Simulation summary

crystalline CdZr/a-HfO2 interface
functional: r²SCAN
remark: a learned potential made the glass; this method failed its lab check
EWF: 3.529 eV

AgNb on amorphous Al2O3
functional: r²SCAN
remark: a learned potential made the glass; this method failed a lab check: effective work function on HfO₂
EWF: 4.036 eV

crystalline MoOs/a-ZrO2 interface, with 2 O/nm² at the interface
functional: r²SCAN
remark: a learned potential made the glass; this method failed its lab check
EWF: 4.283 eV

crystalline Ni3Nb/a-Al2O3 interface
functional: r²SCAN
remark: a learned potential made the glass; this method failed its lab check
EWF: 4.139 eV